Li2MgGeSe2S2 in C2
functional: PET-OMat-S+D3(BJ) (machine-learned potential)
cell volume per atom: 21.8 Å^3/atom

Mo3NbN4 in I4/mmm
functional: DFT-PBEsol
cell volume per atom: 10.0 Å^3/atom

MoVN in P3m1
functional: PBEsol+DMFT
largest local d moment surviving at long times in the paramagnet: 0.200 Bohr magnetons
maximum instantaneous local moment of a d shell: 1.784 Bohr magnetons
QP mass enhancement: 1.244

scheelite-type HfGeO4, +2.4% biaxial strain in the (001) plane, other dimensions held
functional: DFT-r2SCAN
E(ε) − E(0): 22.01 meV per atom
⟨σ∥⟩ (tension positive): 13.48 GPa

Ga7P3As3Sb in R3m
functional: DFT-r2SCAN
formation energy per atom: -0.42 eV/atom

CdZn3Se3Te in Cm
functional: optB86b-vdW
remark: doubtful: the gap is so narrow that the bands may be inverted
effective mass of electrons: 0.06 m0

SrPdAg in P-6m2
functional: DFT-PBEsol
calculated bandgap energy: 0.00 eV

SrAgZnGe2 in I-4m2
functional: DFT-PBEsol
C33: 123.5 GPa
C44: 41.77 GPa
polycrystalline Poisson's ratio ν (Hill average): 0.261
polycrystalline longitudinal elastic wave velocity vl: 4.240 km/s
polycrystalline transverse sound velocity: 2.412 km/s
Debye characteristic temperature from elastic data: 292.8 K

RbZnP in P4/nmm
functional: DFT-PBEsol
formation energy per atom: -0.39 eV/atom

Bi2Sb2SSeTe4 in Cm, +1% uniaxial strain along [001]
functional: DD-r2SCANH
calculated bandgap energy: 0.70 eV

Al2SbAs in P4/mmm, +2.4% uniaxial strain along [110], other dimensions held
functional: DFT-HSE06
calculated bandgap energy: 0.00 eV

Y3AlAs4 in R3m
functional: DFT-HSE06
calculated bandgap energy: 1.91 eV